Relaxed structures from a DFT study of an Al vacancy near the interface of SiO2 on the polar faces of Al0.25Ga0.75N

They can include metastable forms and reference structures, such as a clean host or a free molecule. Learned potentials proposed many of the starting structures, and made any amorphous part.

A periodic cell (Al19Ga59H6N75O73Si33, charge +2, net moment 1 μB), relaxed in r2SCAN:
265
Lattice="11.4786 0 0 -0.4415 11.4701 0 0.8757 -0.6175 24.9292" pbc="T T T"
N 2.299 8.797 0.443
N 8.495 7.122 0.491
N 4.629 11.024 0.614
N 9.395 4.097 0.719
N 3.293 5.679 0.731
N 0.16 6.402 0.708
N 5.423 7.881 0.695
N 6.238 4.834 0.784
N 1.872 0.379 0.874
N 7.213 1.837 0.93
N 1.033 3.356 0.858
N 10.754 9.519 0.852
N 7.779 10.272 0.868
N 10.358 1.095 0.964
N 4.14 2.665 0.978
Ga 10.293 7.666 1.216
Ga 4.09 9.251 1.197
Ga 3.737 0.816 1.289
Ga 11.151 4.658 1.334
Ga 8.029 5.361 1.252
Ga 1.919 6.995 1.255
Ga 7.223 8.459 1.292
Al 1.055 10.027 1.263
Ga 6.794 0.011 1.385
Ga 8.997 2.342 1.441
Ga 2.782 3.94 1.426
Al 5.017 6.128 1.379
Al 9.483 10.807 1.432
Al 0.587 1.62 1.455
Ga 5.914 3.118 1.545
N 10.282 7.682 3.206
N 4.108 9.182 3.208
N 1.111 9.955 3.193
N 3.722 0.834 3.276
N 0.615 1.616 3.329
N 11.159 4.649 3.293
N 8.036 5.404 3.255
N 5.013 6.179 3.291
N 1.972 6.98 3.255
N 7.175 8.43 3.264
N 9.453 10.75 3.325
N 6.796 -0.011 3.394
N 8.933 2.346 3.422
N 2.804 3.97 3.372
N 5.929 3.136 3.488
Al 5.429 7.959 3.844
Ga 10.807 9.454 3.84
Ga 1.946 0.3 3.856
Ga 10.322 1.084 3.921
Ga 4.106 2.625 3.941
Ga 1.025 3.407 3.942
Ga 9.384 4.169 3.922
Al 6.325 4.94 3.921
Al 3.263 5.725 3.902
Ga 0.169 6.445 3.856
Ga 8.536 7.17 3.877
Al 2.385 8.728 3.866
Ga 4.549 10.977 3.892
Ga 7.184 1.76 4.021
Ga 7.705 10.181 3.963
N 1.896 0.34 5.813
N 6.332 4.972 5.826
N 3.247 5.761 5.815
N 0.193 6.428 5.843
N 8.55 7.218 5.84
N 5.459 8.056 5.768
N 2.401 8.718 5.804
N 10.798 9.482 5.796
N 4.328 10.959 5.808
N 10.262 1.056 5.87
N 4.097 2.664 5.895
N 0.974 3.423 5.884
N 9.425 4.187 5.885
N 7.116 1.709 6.109
Al 1.926 6.975 6.412
Ga 10.328 7.721 6.444
Ga 7.254 8.572 6.398
Al 4.136 9.22 6.443
Ga 1.066 10.025 6.443
Ga 9.382 10.685 6.366
Ga 3.637 0.879 6.471
Ga 0.589 1.602 6.472
Ga 9.05 2.399 6.51
Ga 5.8 3.277 6.544
Ga 2.752 3.976 6.457
Al 11.183 4.693 6.451
Ga 8.083 5.463 6.524
Ga 5.022 6.276 6.501
N 6.722 0.561 6.75
N 6.688 0.484 8.036
N 11.195 4.703 8.336
N 1.939 6.991 8.315
N 9.442 10.79 8.323
N 3.664 0.935 8.424
N 0.644 1.596 8.417
N 9.012 2.436 8.402
N 2.801 3.955 8.394
N 10.291 7.797 8.398
N 7.14 8.525 8.395
N 4.193 9.265 8.352
N 1.081 10.122 8.417
N 5.833 3.324 8.467
N 8.036 5.471 8.475
N 5.06 6.301 8.497
Ga 2.378 8.775 8.928
Ga 10.319 1.117 8.986
Al 4.095 2.725 8.968
Ga 1.028 3.418 9.045
Ga 9.45 4.228 9.04
Ga 3.27 5.722 9.043
Ga 0.141 6.493 8.951
Ga 7.828 10.153 9.039
Ga 4.479 11.062 8.976
Al 1.95 0.397 9.063
Ga 7.238 2.121 9.051
Ga 8.545 7.247 9.09
Al 5.428 8.05 9.145
Ga 10.814 9.551 9.078
Al 6.313 5.033 9.165
N 4.086 2.772 10.791
N 10.304 1.141 10.877
N 9.442 4.142 10.938
N 0.161 6.529 10.871
N 2.372 8.719 10.86
N 7.699 10.336 10.889
N 4.557 11.071 10.94
N 2.011 0.425 11.005
N 7.256 1.964 10.959
N 0.993 3.34 10.986
N 3.205 5.758 11.024
N 8.537 7.287 11.023
N 6.322 4.974 11.109
N 5.352 8.119 11.13
N 10.835 9.619 11.072
Al 1.88 6.989 11.234
Ga 6.798 0.16 11.495
Ga 3.821 1.049 11.536
Ga 11.208 4.71 11.542
Al 0.561 1.572 11.568
Al 9.038 2.406 11.562
Ga 5.809 3.132 11.609
Ga 1.197 10.091 11.604
Ga 9.455 10.873 11.601
Ga 2.743 3.931 11.673
Ga 8.169 5.448 11.676
Ga 10.335 7.775 11.749
Ga 7.212 8.559 11.685
Al 3.957 9.38 11.653
Ga 4.971 6.25 11.82
O 5.066 1.967 13.018
O 2.701 9.826 13.094
O 11.712 0.964 13.17
O 9.309 2.153 13.246
H 2.797 3.814 13.187
O 6.941 -0.061 13.251
O 11.426 5.193 13.266
H 10.515 7.902 13.264
O 8.735 5.313 13.368
O 7.552 8.943 13.429
O 4.996 6.041 13.629
O 9.09 11.063 13.691
Si 10.304 1.114 13.966
Si 7.5 10.432 14.03
Si 10.117 5.274 14.2
O 3.264 7.713 14.524
Si 5.202 2.285 14.643
O 6.393 3.416 14.726
Si 3.018 9.299 14.675
O 4.426 10.032 14.901
Si 4.126 6.383 14.953
O 3.731 2.746 15.12
O 10.166 4.006 15.19
O 2.987 5.254 15.238
O 10.126 6.575 15.189
O 5.602 1.02 15.546
O 10.628 1.473 15.497
O 6.934 10.511 15.545
O 1.155 3.251 15.676
Si 2.688 3.769 15.825
O 1.911 9.548 15.82
O 7.764 5.612 15.854
Si 5.379 10.925 15.863
Si 11.07 2.975 16.016
Si 7.121 4.103 16.031
O 5.017 6.643 16.317
Si 8.954 6.687 16.287
O 8.649 8.285 16.51
O 10.943 9.661 16.644
O 8.123 3.034 16.715
O 5.896 4.314 17.074
Si 0.986 9.388 17.172
O 4.893 10.572 17.348
O 2.978 3.785 17.39
Si 9.493 9.402 17.352
O 10.606 3.092 17.57
Si 5.569 5.8 17.637
O 8.632 10.754 17.621
O 9.458 6.184 17.741
O 1.086 7.919 17.898
Si 9.046 2.984 18.064
O 1.459 10.519 18.254
O 6.906 6.303 18.456
O 4.378 5.653 18.706
Si 3.134 4.609 18.752
Si 5.386 -0.468 18.912
O 8.866 1.601 18.854
Si 8.406 5.792 18.914
O 9.893 8.915 18.85
Si 8.487 0.044 18.954
O 1.824 5.529 18.988
O 4.506 0.883 19.127
O 8.542 4.178 19.053
O 6.916 -0.091 19.168
Si 1.376 7.057 19.273
Si 1.708 -0.376 19.777
O 3.425 3.432 19.811
O 4.466 9.708 19.786
O 2.112 1.179 19.966
O 2.59 7.816 20.021
Si 3.598 1.85 20.083
Si 9.967 9.839 20.193
O 11.219 10.848 20.212
O 8.879 6.504 20.281
O 11.56 6.889 20.257
O 8.685 10.803 20.266
Si 3.281 9.1 20.717
O 2.183 10.283 20.835
Si 10.172 7.12 21.044
O 10.024 8.711 21.334
O 4.341 1.877 21.52
O 5.787 -0.285 22.093
O 3.652 8.638 22.243
O 10.102 6.425 22.548
Si 5.244 1.13 22.604
O 1.555 7.274 23.244
O 6.15 8.605 23.188
O 5.354 4.134 23.257
O 11.479 4.226 23.323
O 6.447 1.885 23.408
O 10.168 1.866 23.414
O 8.781 4.081 23.427
O 2.753 4.654 23.355
O 7.395 6.208 23.398
O 1.536 0.848 23.524
O 4.68 6.565 23.542
Si 2.7 8.344 23.537
Ga 6.029 10.348 23.523
O 8.733 8.278 23.597
O 7.774 10.874 23.595
Ga 7.021 3.662 23.742
Ga 1.192 5.533 23.669
Si 8.958 6.687 23.666
O 1.997 9.823 23.689
O 10.348 10.299 23.671
O 4.13 0.617 23.755
Si 10.204 3.412 23.821
Si 4.205 5.032 23.85
Si 6.151 7.192 23.837
Ga 11.27 0.553 23.889
Si 2.712 -0.091 24.036
Si 8.866 9.808 24.014
H 8.043 1.187 24.832
H 1.939 2.729 24.76
H 11.571 9.002 24.76
H 5.139 2.105 24.895

A periodic cell (Al19Ga59H6N75O73Si33, charge +2, net moment 1 μB), relaxed in r2SCAN:
265
Lattice="11.4786 0 0 -0.4415 11.4701 0 0.8757 -0.6175 24.9292" pbc="T T T"
N 8.496 7.207 0.507
N 2.312 8.86 0.475
N 4.647 11.087 0.635
N 9.414 4.182 0.707
N 3.299 5.73 0.734
N 0.168 6.471 0.715
N 5.425 7.953 0.718
N 6.245 4.912 0.766
N 1.903 0.431 0.905
N 7.242 1.937 0.883
N 1.045 3.407 0.864
N 10.754 9.593 0.884
N 7.781 10.351 0.886
N 10.377 1.145 0.979
N 4.155 2.702 0.993
Ga 8.037 5.435 1.245
Ga 10.299 7.733 1.232
Ga 4.104 9.324 1.227
Ga 3.763 0.855 1.335
Ga 11.171 4.723 1.332
Ga 1.929 7.051 1.266
Ga 7.219 8.54 1.319
Al 1.059 10.082 1.292
Ga 6.81 0.136 1.367
Ga 9.023 2.422 1.415
Ga 2.8 3.987 1.424
Al 5.022 6.19 1.379
Al 0.607 1.67 1.47
Ga 5.934 3.192 1.518
Al 9.478 10.872 1.476
N 8.046 5.498 3.245
N 10.282 7.751 3.225
N 1.1 10.003 3.226
N 3.765 0.852 3.348
N 0.646 1.652 3.344
N 11.199 4.72 3.286
N 5.01 6.244 3.284
N 1.991 7.041 3.269
N 7.151 8.539 3.303
N 4.13 9.272 3.276
N 6.807 0.206 3.372
N 8.994 2.454 3.374
N 5.935 3.241 3.443
N 2.826 4.005 3.369
N 9.406 10.812 3.378
Ga 1.97 0.336 3.887
Ga 10.334 1.155 3.917
Ga 4.144 2.674 3.936
Ga 1.046 3.454 3.94
Ga 9.418 4.272 3.903
Al 6.334 5.023 3.908
Al 3.269 5.762 3.902
Ga 0.179 6.513 3.868
Ga 8.524 7.267 3.888
Al 5.421 7.997 3.879
Al 2.39 8.787 3.891
Ga 10.778 9.523 3.874
Ga 7.602 10.336 3.927
Ga 4.652 11.049 3.924
Ga 7.256 1.98 4.106
N 2.004 0.338 5.843
N 6.348 5.009 5.806
N 3.23 5.749 5.811
N 5.397 7.98 5.796
N 2.412 8.765 5.826
N 10.728 9.559 5.83
N 10.285 1.143 5.858
N 4.191 2.64 5.882
N 1.014 3.446 5.875
N 9.462 4.271 5.854
N 0.188 6.48 5.85
N 8.524 7.304 5.85
N 7.316 10.391 6.035
N 4.872 10.944 6.037
Ga 8.917 2.46 6.357
Ga 5.993 3.2 6.409
Al 11.204 4.714 6.446
Al 1.927 6.982 6.424
Ga 3.76 0.873 6.51
Ga 0.631 1.634 6.468
Ga 2.801 3.955 6.452
Ga 8.098 5.496 6.505
Ga 4.993 6.205 6.52
Ga 10.31 7.767 6.474
Ga 7.115 8.42 6.544
Al 4.144 9.16 6.504
Ga 1.049 10.044 6.478
Ga 9.41 10.849 6.482
N 6.209 11.106 6.632
N 6.718 -0.094 8.033
N 8.955 2.352 8.284
N 11.184 4.65 8.326
N 1.925 6.934 8.319
N 3.68 0.859 8.431
N 0.646 1.556 8.402
N 5.881 3.187 8.37
N 2.816 3.893 8.379
N 10.278 7.761 8.415
N 4.157 9.164 8.388
N 1.065 10.076 8.436
N 9.432 10.746 8.381
N 8.038 5.424 8.451
N 5.051 6.202 8.507
N 7.116 8.415 8.478
Ga 7.218 1.925 8.939
Al 4.123 2.658 8.922
Ga 10.304 1.091 8.95
Ga 1.032 3.375 9.03
Ga 9.419 4.147 8.989
Ga 0.119 6.445 8.953
Ga 2.346 8.714 8.957
Ga 7.69 10.19 8.964
Ga 4.499 10.97 8.998
Al 1.949 0.35 9.06
Al 6.329 4.926 9.124
Ga 3.257 5.659 9.053
Ga 8.533 7.199 9.121
Ga 10.783 9.518 9.104
Al 5.405 7.952 9.193
N 4.093 2.708 10.748
N 10.294 1.097 10.842
N 7.241 1.85 10.87
N 9.422 4.065 10.893
N 0.143 6.467 10.867
N 2.344 8.652 10.884
N 7.678 10.266 10.862
N 2 0.374 10.997
N 0.989 3.287 10.964
N 3.19 5.693 11.029
N 8.535 7.217 11.047
N 4.534 10.993 10.959
N 6.32 4.89 11.076
N 10.82 9.568 11.088
N 5.332 8.043 11.154
Al 1.859 6.918 11.253
Ga 6.785 0.07 11.49
Ga 3.814 0.99 11.511
Al 0.546 1.522 11.546
Al 9.014 2.332 11.517
Ga 11.187 4.643 11.514
Ga 5.817 3.047 11.556
Ga 1.179 10.042 11.617
Ga 9.421 10.819 11.553
Ga 2.743 3.858 11.652
Ga 8.162 5.375 11.657
Ga 7.208 8.506 11.677
Al 3.934 9.309 11.671
Ga 4.969 6.17 11.814
Ga 10.327 7.719 11.762
O 5.077 1.941 12.996
O 11.687 0.926 13.147
O 2.679 9.784 13.101
O 9.274 2.096 13.208
H 2.802 3.701 13.163
O 11.411 5.123 13.241
O 6.932 -0.097 13.251
H 10.544 7.843 13.271
O 8.724 5.232 13.351
O 7.53 8.897 13.426
O 4.996 5.974 13.623
O 9.074 11.014 13.681
Si 10.276 1.067 13.939
Si 7.489 10.387 14.024
Si 10.106 5.214 14.181
O 3.276 7.675 14.509
Si 5.209 2.258 14.624
O 6.399 3.385 14.722
Si 3.012 9.258 14.674
Si 4.126 6.337 14.94
O 4.415 9.999 14.898
O 3.739 2.72 15.11
O 10.164 3.957 15.18
O 2.972 5.22 15.216
O 10.118 6.524 15.161
O 5.601 0.99 15.526
O 10.61 1.429 15.469
O 6.922 10.469 15.541
O 1.157 3.195 15.657
Si 2.684 3.734 15.807
O 7.764 5.58 15.848
O 1.909 9.503 15.822
Si 5.37 10.897 15.853
Si 11.07 2.922 15.996
Si 7.124 4.068 16.026
O 5.019 6.598 16.303
Si 8.958 6.653 16.269
O 8.657 8.254 16.488
O 10.94 9.641 16.643
O 8.129 3.004 16.712
O 5.904 4.278 17.076
Si 0.983 9.374 17.173
Si 9.486 9.375 17.339
O 4.872 10.562 17.34
O 2.967 3.775 17.374
O 10.618 3.044 17.553
Si 5.577 5.767 17.629
O 8.621 10.726 17.609
O 9.466 6.164 17.727
O 1.086 7.92 17.924
Si 9.059 2.956 18.054
O 1.458 10.524 18.236
O 6.915 6.27 18.45
Si 3.128 4.601 18.734
O 4.381 5.633 18.695
O 8.872 1.576 18.849
O 9.878 8.89 18.841
Si 5.371 -0.466 18.9
Si 8.476 0.024 18.938
Si 8.421 5.769 18.904
O 8.567 4.155 19.044
O 1.824 5.526 18.98
O 6.903 -0.092 19.147
O 4.496 0.886 19.123
Si 1.384 7.051 19.288
Si 1.69 -0.381 19.759
O 3.404 3.428 19.798
O 4.449 9.722 19.791
O 2.102 1.17 19.966
O 2.606 7.796 20.043
Si 3.584 1.85 20.075
Si 9.952 9.829 20.172
O 11.194 10.852 20.172
O 8.896 6.481 20.275
O 11.574 6.882 20.282
O 8.659 10.777 20.253
Si 3.269 9.105 20.719
O 2.145 10.263 20.824
Si 10.173 7.121 21.044
O 10.023 8.713 21.323
O 4.324 1.896 21.515
O 5.805 -0.233 22.09
O 3.652 8.684 22.256
Si 5.25 1.178 22.597
O 10.092 6.47 22.568
O 5.358 4.205 23.243
O 6.149 8.67 23.206
O 11.49 4.291 23.305
O 1.556 7.341 23.271
O 6.444 1.95 23.396
O 10.201 1.924 23.429
O 8.786 4.12 23.412
O 2.757 4.721 23.359
O 7.401 6.278 23.422
Ga 6.038 10.412 23.529
O 8.221 -0.524 23.614
O 1.564 0.906 23.559
O 4.684 6.631 23.566
Si 2.709 8.403 23.556
O 8.734 8.357 23.605
Ga 7.024 3.727 23.727
Ga 1.195 5.597 23.673
Si 8.96 6.769 23.683
O 2.01 9.882 23.715
O 10.357 10.359 23.665
O 4.155 0.66 23.765
Si 10.217 3.477 23.811
Ga 11.295 0.605 23.902
Si 4.21 5.093 23.852
Si 6.153 7.259 23.858
Si 8.876 9.882 24.028
Si 2.74 -0.037 24.063
H 8.08 1.29 24.786
H 1.949 2.768 24.767
H 11.564 9.087 24.793
H 5.137 2.107 24.906

A periodic cell (Al19Ga59H6N75O73Si33, charge +2, net moment 1 μB), relaxed in r2SCAN:
265
Lattice="11.4786 0 0 -0.4415 11.4701 0 0.8757 -0.6175 24.9292" pbc="T T T"
N 8.521 7.131 0.492
N 2.339 8.81 0.465
N 4.662 11.04 0.628
N 9.42 4.108 0.721
N 3.317 5.69 0.741
N 0.19 6.411 0.719
N 5.445 7.899 0.716
N 6.258 4.849 0.785
N 1.915 0.392 0.893
N 7.239 1.853 0.922
N 1.056 3.366 0.863
N 10.791 9.527 0.85
N 7.817 10.275 0.861
N 10.388 1.102 0.964
N 4.159 2.667 0.997
Ga 10.32 7.675 1.218
Ga 4.126 9.277 1.22
Ga 3.776 0.817 1.324
Ga 11.173 4.669 1.341
Ga 8.051 5.369 1.252
Ga 1.947 7.011 1.27
Ga 7.255 8.469 1.301
Al 1.089 10.037 1.27
Ga 6.841 0.02 1.368
Ga 9.024 2.35 1.436
Ga 2.803 3.953 1.431
Al 5.041 6.141 1.39
Al 9.518 10.811 1.428
Al 0.617 1.629 1.459
Ga 5.936 3.131 1.539
N 10.309 7.688 3.204
N 1.147 9.966 3.2
N 3.776 0.829 3.337
N 0.649 1.621 3.334
N 11.176 4.659 3.299
N 8.053 5.406 3.252
N 5.034 6.2 3.301
N 2.005 7.013 3.273
N 7.207 8.437 3.268
N 4.16 9.237 3.272
N 9.496 10.749 3.314
N 6.866 -0.007 3.367
N 8.954 2.347 3.418
N 2.819 3.99 3.375
N 5.941 3.149 3.479
Ga 10.842 9.456 3.84
Ga 1.975 0.304 3.868
Ga 10.348 1.083 3.911
Ga 1.041 3.417 3.947
Ga 9.398 4.168 3.926
Al 6.341 4.949 3.924
Al 3.283 5.745 3.911
Ga 0.194 6.455 3.862
Ga 8.563 7.168 3.875
Al 5.466 7.974 3.865
Al 2.429 8.762 3.89
Ga 4.657 11.027 3.918
Ga 7.194 1.769 4.001
Ga 4.12 2.652 3.952
Ga 7.762 10.178 3.983
N 1.952 0.338 5.823
N 6.327 4.962 5.825
N 3.254 5.787 5.817
N 0.217 6.432 5.843
N 8.569 7.196 5.833
N 5.48 8.08 5.782
N 2.49 8.801 5.827
N 10.831 9.475 5.792
N 10.281 1.04 5.853
N 4.064 2.698 5.893
N 0.972 3.427 5.881
N 9.404 4.141 5.883
N 6.955 1.596 6.049
N 4.808 11.225 6.055
Al 11.168 4.683 6.448
Al 1.953 7.014 6.419
Ga 10.342 7.716 6.445
Ga 7.282 8.536 6.413
Ga 9.402 10.673 6.359
Ga 3.638 0.944 6.518
Ga 0.597 1.605 6.471
Ga 8.99 2.32 6.481
Ga 5.791 3.243 6.526
Ga 2.735 4.01 6.467
Ga 8.081 5.441 6.524
Ga 5.027 6.277 6.513
Al 4.231 9.286 6.506
Ga 1.081 10.035 6.47
N 6.427 0.403 6.652
N 6.617 0.241 8.061
N 11.16 4.689 8.328
N 1.92 6.994 8.312
N 9.407 10.777 8.302
N 3.619 0.942 8.445
N 0.616 1.593 8.408
N 8.945 2.395 8.368
N 2.776 3.962 8.397
N 10.273 7.787 8.388
N 7.123 8.517 8.384
N 4.166 9.269 8.383
N 1.052 10.119 8.428
N 5.813 3.281 8.451
N 8.014 5.462 8.465
N 5.046 6.286 8.499
Ga 0.116 6.483 8.944
Ga 2.353 8.774 8.942
Ga 7.671 10.274 8.914
Ga 10.284 1.102 8.958
Ga 7.171 2.004 8.989
Al 4.065 2.728 8.976
Ga 1 3.415 9.041
Ga 9.404 4.194 9.017
Ga 4.462 11.08 9.009
Al 1.913 0.393 9.074
Ga 3.249 5.726 9.052
Ga 8.518 7.259 9.078
Al 5.413 8.041 9.149
Ga 10.762 9.547 9.069
Al 6.3 5.001 9.154
N 10.272 1.133 10.85
N 4.052 2.768 10.796
N 7.641 10.341 10.817
N 7.215 1.933 10.916
N 9.406 4.123 10.916
N 0.13 6.516 10.86
N 2.332 8.71 10.871
N 1.974 0.419 11.008
N 0.964 3.334 10.975
N 3.176 5.755 11.028
N 8.509 7.278 11.008
N 4.507 11.064 10.966
N 6.297 4.958 11.098
N 5.32 8.11 11.124
N 10.792 9.612 11.058
Al 1.843 6.978 11.244
Ga 6.759 0.142 11.492
Ga 3.784 1.046 11.549
Al 8.995 2.387 11.529
Ga 11.17 4.698 11.525
Ga 9.393 10.86 11.541
Al 0.523 1.569 11.555
Ga 5.787 3.114 11.587
Ga 7.189 8.571 11.638
Ga 1.153 10.085 11.6
Ga 2.71 3.927 11.675
Ga 8.144 5.441 11.658
Ga 10.3 7.768 11.736
Al 3.92 9.37 11.661
Ga 4.951 6.241 11.815
O 5.048 1.966 13.012
O 2.673 9.814 13.102
O 6.921 -0.058 13.248
O 11.682 0.982 13.16
O 9.265 2.144 13.217
H 2.755 3.803 13.189
O 11.408 5.183 13.248
H 10.506 7.891 13.248
O 8.721 5.314 13.349
O 7.536 8.947 13.386
O 4.975 6.03 13.625
O 9.067 11.059 13.667
Si 10.266 1.112 13.941
Si 7.486 10.426 14.009
Si 10.101 5.268 14.184
O 3.245 7.703 14.53
Si 5.191 2.278 14.637
O 6.38 3.411 14.722
Si 3.003 9.29 14.676
O 4.415 10.019 14.896
Si 4.109 6.373 14.95
O 3.72 2.735 15.121
O 10.15 4 15.172
O 2.973 5.243 15.24
O 10.115 6.567 15.177
O 5.593 1.011 15.536
O 10.589 1.469 15.475
O 6.926 10.493 15.528
O 1.139 3.234 15.663
Si 2.671 3.755 15.82
O 7.754 5.606 15.848
O 1.907 9.547 15.829
Si 5.373 10.914 15.849
Si 11.05 2.963 15.996
Si 7.11 4.096 16.023
O 5.007 6.633 16.312
Si 8.946 6.68 16.278
O 8.644 8.279 16.503
O 10.938 9.658 16.648
O 8.111 3.028 16.708
O 5.888 4.306 17.071
Si 0.981 9.387 17.177
Si 9.485 9.397 17.346
O 4.893 10.567 17.339
O 2.954 3.772 17.388
O 10.596 3.083 17.553
Si 5.561 5.792 17.631
O 8.621 10.747 17.616
O 9.45 6.18 17.733
O 1.085 7.919 17.905
Si 9.038 2.979 18.053
O 1.454 10.518 18.261
O 6.897 6.295 18.453
Si 3.123 4.599 18.746
O 4.368 5.642 18.699
O 8.858 1.597 18.846
O 9.884 8.912 18.847
Si 5.38 -0.469 18.901
Si 8.479 0.041 18.947
Si 8.4 5.786 18.906
O 8.538 4.172 19.045
O 1.816 5.522 18.989
O 4.499 0.88 19.118
O 6.909 -0.094 19.168
Si 1.377 7.053 19.274
Si 1.705 -0.384 19.786
O 3.418 3.425 19.808
O 4.457 9.711 19.78
O 2.116 1.168 19.989
O 2.596 7.802 20.027
Si 3.601 1.846 20.082
Si 9.959 9.838 20.187
O 11.213 10.846 20.215
O 8.877 6.496 20.275
O 11.561 6.892 20.259
O 8.679 10.803 20.261
Si 3.281 9.092 20.713
O 2.172 10.263 20.843
Si 10.167 7.118 21.036
O 10.013 8.709 21.328
O 4.363 1.88 21.512
O 5.813 -0.272 22.094
O 3.673 8.639 22.239
O 10.107 6.426 22.543
Si 5.27 1.145 22.6
O 6.162 8.62 23.21
O 5.374 4.15 23.26
O 11.501 4.245 23.328
O 1.586 7.288 23.269
O 6.471 1.901 23.406
O 10.203 1.878 23.415
O 8.804 4.09 23.433
O 2.776 4.662 23.364
O 7.408 6.218 23.417
O 1.571 0.854 23.545
Si 2.741 8.352 23.546
Ga 6.055 10.366 23.524
O 4.696 6.581 23.559
O 8.749 8.286 23.593
O 7.801 10.883 23.604
Ga 7.041 3.678 23.742
Ga 1.219 5.545 23.679
Si 8.975 6.694 23.669
O 2.045 9.834 23.712
O 10.377 10.306 23.663
O 4.163 0.635 23.76
Si 10.229 3.424 23.823
Ga 11.3 0.56 23.888
Si 4.226 5.044 23.859
Si 6.168 7.206 23.856
Si 8.896 9.813 24.009
Si 2.753 -0.078 24.052
H 8.068 1.208 24.824
H 1.96 2.74 24.766
H 11.615 9.003 24.757
H 5.144 2.087 24.911
